DFT results

trigonal Sc9Mg3B12F2 (P31m)
functional: r²SCAN
mean surface energy of the equilibrium shape: 0.78 J/m²
share of the equilibrium shape on its main form of face: 69 %
flatness of the equilibrium shape: 4.73
elongation of the equilibrium shape: 1
sphericity of the equilibrium shape: 0.64
formation energy of a 5 nm particle: -0.900 eV per atom

rhombohedral Ba2MgTeO6 (R-3m)
functional: HSE
calculated least direct gap: 4.89 eV

tetragonal CdCoS2 (I-42d)
functional: r²SCAN+rVV10
density: 4.63 g/cm³
energy above competing phases: 23 meV/atom
cohesive energy: 3.74 eV/atom

cubic Ti2FeCo3Ge2 (Pn-3m)
functional: r²SCAN
remark: the magnetic order is undecided
largest atomic moment: 1.29 μB
magnetisation: 0.36 T
size of the spin polarisation at Fermi level: 96 %
lead of parallel spins over the best other order: -1 meV per magnetic atom

orthorhombic CsNbTeO6 (Imma), neutral O vacancy defect (Vac_O), in the oxygen-rich limit
functional: GGA-PBEsol
formation energy: 2.03 eV

SrTh3N4 (R-3m)
functional: r²SCAN
shear modulus: 79 GPa
Young's modulus: 202 GPa

trigonal Ba5V3O13 (P-3)
functional: r²SCAN+U
volume: 17.5 Å³ per atom

trigonal Mg6V2O9 (P-31m)
functional: r²SCAN+U
remark: the magnetic order is undecided
net magnetic moment: 0.24 μB per atom

rhombohedral Ba2Sc8Mg6Zr8PdC11 (R-3m)
functional: r²SCAN
shear modulus: 44 GPa
Young's modulus: 110 GPa

triclinic Mg8MoSn7Sb15Te (P1)
functional: r²SCAN+rVV10
calculated band gap: 0.32 eV

CrZr31O15N33 (P1)
functional: r²SCAN
formation energy: -2.30 eV per atom

Ta6NbVP8 (Cmm2)
functional: r²SCAN
net magnetic moment: 0.00 μB per atom

orthorhombic CuHgAlTe3 (C2221), H interstitial (H_i)
functional: r²SCAN+rVV10, against HSE06's band edges
defect's donor level, below the conduction-band bottom: 0.84 eV
defect's acceptor level, above the valence-band top: 0.47 eV
defect's deepest level, from the nearer band edge: 0.47 eV
formation energy of interstitial H⁺ at the valence-band top: 1.26 eV

barite (barium sulfate), (210)-oriented surface
functional: r²SCAN
ionization potential: 7.14 eV

KTlO2 (R-3m)
functional: HSE
volume: 15.6 Å³ per atom

trigonal LiCo2Ni2 (P-3m1)
functional: r²SCAN
mean surface energy of the equilibrium shape: 1.55 J/m²
share of the equilibrium shape on its main form of face: 35 %
flatness of the equilibrium shape: 1.49
elongation of the equilibrium shape: 1
sphericity of the equilibrium shape: 0.92
formation energy of a 5 nm particle: 0.188 eV per atom

CsTiTe2 (R-3m), no spin
functional: r²SCAN+rVV10
formation energy: -0.98 eV per atom

orthorhombic CsZnAmS3 (Cmcm)
functional: r²SCAN
formation energy: -1.58 eV per atom

trigonal Ba4InC6H4 (P-3m1)
functional: r²SCAN+rVV10
remark: the magnetic order is undecided
net magnetic moment: 0.03 μB per atom

monoclinic KAgTeS3 (P21/c)
functional: r²SCAN+rVV10
volume: 25.9 Å³ per atom

triclinic vanadium pentoxide (P1)
functional: r²SCAN+rVV10
formation energy: -2.46 eV per atom
measured: V2O5 (Pmmn): formation enthalpy -373 kcal/mol (298 K)

LaNiRu (Imma), (103) surface
functional: r²SCAN
work function: 2.89 eV

triclinic Bi5Mo2O11Cl5 (P-1)
functional: r²SCAN+D4
bulk modulus: 43 GPa

orthorhombic La3Fe2CrO9 (I212121), ion: O, by: vacancy, directions: 3
functional: r²SCAN+U (on a learned potential's structures, which DFT didn't relax again where its forces were small, with any size correction from that potential's own relaxations)
migration barrier for O by vacancies in all three directions: 0.69 eV

rhombohedral Sc2GeTe (R-3m)
functional: r²SCAN
net magnetic moment: 0.00 μB per atom

tetragonal SrPd4Al(110) surface (P4/mmm)
functional: r²SCAN
work function: 3.66 eV

hexagonal Mn2SbTe (P-6m2)
functional: r²SCAN
density: 6.36 g/cm³
energy above competing phases: 106 meV/atom
cohesive energy: 3.13 eV/atom
states at Fermi level: 0.31 per eV per atom

CdScHf2N2 (P63/mmc), (0001) surface
functional: r²SCAN
surface energy: 1.66 J/m²

Ni2Ir3Ga3 (P4/mmm)
functional: r²SCAN
volume: 13.0 Å³ per atom

monoclinic NaCaNd3GeS4(40-1) surface (Cm)
functional: r²SCAN
remark: may be polar
surface energy: 0.60 J/m²

tetragonal LiSc2Ti2N5 (P42/n)
functional: HSE
net magnetic moment: 0.00 μB per atom

orthorhombic IrGeAs (Pmn21)
functional: r²SCAN
net magnetic moment: 0.00 μB per atom